Simulation summary

crystal  space group  experimental value  method  result
FrAcO2  P63/mmc  -  r2SCAN shifted to the HSE06 gap  refractive index at 589 nm (across c) 2.00; refractive index at 589 nm (along c) 1.96
Y₃PtGa₃Si₂  P6̄2m, hexagonal  -  DFT (r2SCAN)  resistivity times mean free path along worst axis 22.6 ×10⁻¹⁶ Ω m²
LaPd₄Ge  Cmmm, orthorhombic  -  DFT (r2SCAN)  field gradient Vzz (La) 9.00 ×10²¹ V/m²; field gradient's asymmetry (La) 0.17; quadrupole coupling size (La) 44.8 MHz; highest NQR line (La) 9.58 MHz; field gradient Vzz (Ge) -4.21 ×10²¹ V/m²; field gradient's asymmetry (Ge) 0.29
MnGa₂O₄  C2/m, monoclinic  MnGa2O4 (spinel, Fd-3m): ordered moment 3.6 μB (for Mn, Mn2+ on tetrahedral A sites, neutron diffraction)  hybrid DFT (HSE06)  sizes of the largest moments within atomic spheres (Mn) 4.25 μB
Ti₄Cr₄Si₇  I4/mmm, tetragonal  -  DFT (r2SCAN)  magnetic moment 0.00 μB/atom
ScRh₂Ga  Fm3̄m, cubic  -  DFT (r2SCAN)  plasma frequency 3.02 eV; rms Fermi velocity 6.53 ×10⁵ m/s; resistivity times mean free path 36.7 ×10⁻¹⁶ Ω m²
K3CaCe2S6  C2/m  -  r2SCAN+rVV10  plasma frequency 0.13 eV; rms Fermi velocity 0.12 ×10⁵ m/s; resistivity times mean free path 347 ×10⁻¹⁶ Ω m²; lowest plasma frequency 0.01 eV; highest plasma frequency 0.20 eV; resistivity times mean free path along best axis 156 ×10⁻¹⁶ Ω m²
Y₂CoIr₄Si₃  P4̄m2, tetragonal  -  DFT (r2SCAN)  plasma frequency 3.07 eV; rms Fermi velocity 3.62 ×10⁵ m/s; resistivity times mean free path 20.6 ×10⁻¹⁶ Ω m²; lowest plasma frequency 2.15 eV; highest plasma frequency 3.44 eV; resistivity times mean free path along best axis 16.8 ×10⁻¹⁶ Ω m²
Sr₂PaCl₈  C2/m, monoclinic  -  hybrid DFT (HSE06)  calculated least direct gap 3.32 eV
Ti₅V₈  R3̄m, rhombohedral  -  DFT (r2SCAN)  plasma frequency 2.50 eV; rms Fermi velocity 1.70 ×10⁵ m/s; resistivity times mean free path 15.2 ×10⁻¹⁶ Ω m²; lowest plasma frequency 1.53 eV; highest plasma frequency 2.87 eV; resistivity times mean free path along best axis 11.9 ×10⁻¹⁶ Ω m²
FrNiCl₃  P6₃/mmc, hexagonal  -  hybrid DFT (HSE06)  sizes of the largest moments within atomic spheres (Ni) 1.68 μB
CaAl4Te7  Pmn21  -  r2SCAN+rVV10  nearest neighbours (Al–Te) 2.59 Å; nearest neighbours (Ca–Te) 3.07 Å